Calculated properties

Calculations on Hf2FePtSb2 [I-42d, tetragonal] with PET-OMat-S (machine-learned potential) yield a bulk modulus of 138 GPa.
Calculations on a neutral vacancy on the Al sublattice in AlSnS2 [R-3m, rhombohedral] (28-atom simulation cell) with r²SCAN+rVV10 (remark: doubtful: the average over energy may be far from the value at the Fermi level itself, and can even change the other way) yield a density of states within about 0.4 eV of the Fermi level of 0.076 states/eV per atom.
With PBEsol, we obtain for C incorporated on the N sublattice (site 1 of 6) in In5Al3N8 [Pm, monoclinic] (substitution level 1/16) a theoretical widest gap near the Fermi level of 0.643 eV and a theoretical gap between filled and empty levels of 0.000 eV.
Calculations on the (010) surface of BaAgF5 [P-1] (13.5 Å film) with HISS yield an electron affinity of 6.27 eV.
With PBEsol, we obtain for CsMnBr3 [P63/mmc] (remark: not the ground state) a bulk modulus of 15 GPa.
Calculations on Ba3WO6 [C2/m, monoclinic] with HSE12 yield a theoretical smallest direct gap of 4.924 eV and a hole mass (harmonic mean over directions) of 1.729 m_e.
Calculations on Ca2RhN2 [I4/mmm] with SCAN (remark: doubtful: it includes the strain energy of another functional's geometry) yield a formation energy of -0.71 eV per atom.
With r²SCAN, we obtain for Cl incorporated on the Te sublattice (site 2 of 3) in CdHgSeTe [P1, triclinic] (substitution level 1/9) (remark: doubtful: the cells may differ in a second way, such as a distortion that only some of them made, so their differences needn't come from the stated change) a mean distance from the doped site to its 4 nearest neighbours of 2.996 Å.
Calculations on Ag incorporated on the Si sublattice in B20 CoSi [P2_13, cubic] (Ag doping level: 6.25%) with PBEsol+SOC (remark: doubtful: the moment doesn't fit the electron count, so bands are partly filled on this k-mesh) yield a theoretical gap between filled and empty levels of 0.000 eV.
With HSE06+D3(BJ), we obtain for TaMo3Se2S4Te2 [Cm] a density of states within about 0.4 eV of the Fermi level of 0.216 states/eV per atom.
Calculations on Ca2CuO3 [Immm] with HISS yield a density of states within about 0.4 eV of the Fermi level of 0.085 states/eV per atom.
With HISS, we obtain for the MgHf2C (11-20) surface [R3m, rhombohedral] (film thickness 8.1 Å) a density of states within about 0.2 eV of the Fermi level of 0.423 states/eV per atom.
With HSE06, we obtain for the LaCoO3 (100) surface [Pnma, orthorhombic] (film thickness 5.3 Å) a theoretical band gap of 2.70 eV. Measurements on bulk LaCoO3 (perovskite, R-3c) find a band gap of 0.8 eV (approximate value).
Calculations on TaNb2Mo3 [Cmm2] with SCAN+rVV10 yield a density of states within about 0.4 eV of the Fermi level of 0.702 states/eV per atom.
Calculations on CaFe2C2 [Fddd] with PET-OMat-S (machine-learned potential) yield a volume of 11.2 Å³ per atom.
Calculations on As substituting for P in Hg2SnSiP4 [I-4] (1 in 16) with r²SCAN yield a lattice constant a of 5.800 Å, a lattice constant c of 11.13 Å, a mean distance from the doped site to its 4 nearest neighbours of 2.560 Å and a change in volume per atom of 0.747 %.
With r²SCAN, we obtain for the (10-10) surface of BaNiGa2 [R-3m] (3.6 Å film) a density of states within about 0.2 eV of the Fermi level of 1.107 states/eV per atom.
With r²SCAN+SOC, we obtain for the ZnWO4 (010) surface [P2_1/c, monoclinic] (film thickness 4.7 Å) a surface energy of 0.49 J/m².
With r²SCAN, we obtain for Zr6Ni2Si5Ge [P1, triclinic] (closely spaced dopants) a lattice constant a of 5.304 Å, a lattice constant b of 7.612 Å, a lattice constant c of 12.37 Å and a shortest distance between the two Ge atoms of 2.562 Å.
With HSE06, we obtain for Pb incorporated on the Mg sublattice in Mg2AuZn3 [R-3m, rhombohedral] (Pb doping level: 12.5%) (remark: doubtful) a density of states within about 0.4 eV of the Fermi level of 0.258 states/eV per atom.
Calculations on Bi incorporated on the S sublattice (site 7 of 8) in ZnS [P3m1, trigonal] (substitution level 1/24) with PBEsol (remark: doubtful: the moment doesn't fit the electron count, so bands are partly filled on this k-mesh) yield a net spin moment of the cell of 0.750 μB and a largest spin moment on one atom of 0.211 μB.
Calculations on Zr2ZnN [Cmcm, orthorhombic] with HISS yield a density of states within about 0.2 eV of the Fermi level of 0.328 states/eV per atom.
With optB88-vdW, we obtain for a neutral vacancy on the Al sublattice (next to 6 Al, 2 Au and 2 Pd) in PdAu2Al6 [C2/m, monoclinic] (45-atom simulation cell) a density of states within about 0.4 eV of the Fermi level of 0.345 states/eV per atom.
Calculations on Pt incorporated on the Al sublattice in B2 RuAl [Pm-3m, cubic] (substitution level 1/16) with PET-OMat-S (machine-learned potential) yield a substitution energy of 1.46 eV.
With PBEsol, we obtain for the TaNbCrRu (110) surface [P4mm, tetragonal] (film thickness 10.9 Å) a surface energy of 2.99 J/m².
With GFN1-xTB (tight binding), we obtain for As incorporated on the Ge sublattice (site 2 of 7) in SnGe11 [R3, rhombohedral] (substitution level 1/44) a density of states within about 0.4 eV of the Fermi level of 0.186 states/eV per atom.
Calculations on the LaCo2AsN (100) surface [Cmcm, orthorhombic] (film thickness 7.5 Å) with WC yield a work function of 3.55 eV.
With PBEsol, we obtain for a thin film exposing the (110) face of ScAg8Zn2 (approximately 8 Å thick, indexed in the ordered unit cell, with Cd on the outermost Ag sites) a mean distance to the nearest neighbour of 2.717 Å, a height between the outermost atoms of 7.341 Å and a distance from a replaced site to the nearest atom of the rest of the film of 2.771 Å.
With PBEsol, we obtain for HfZrTi2C2N2 [C2/m, monoclinic] a formation energy of -1.39 eV per atom.
Calculations on Ba2HfMoO6 [Fm-3m, cubic] with AM05 yield a density of states within about 0.4 eV of the Fermi level of 0.495 states/eV per atom and a largest spin moment on one atom of 0.003 μB.
With rev-vdW-DF2, we obtain for Hf3Ta2S6Se4 [Cm, monoclinic] a density of states within about 0.4 eV of the Fermi level of 0.320 states/eV per atom.
Calculations on Cd at a substitutional site in c-Si (substitution level 1/54) with PBEsol (remark: doubtful: the moment doesn't fit the electron count, so bands are partly filled on this k-mesh) yield a net spin moment of the cell of 0.750 μB and a largest spin moment on one atom of 0.050 μB.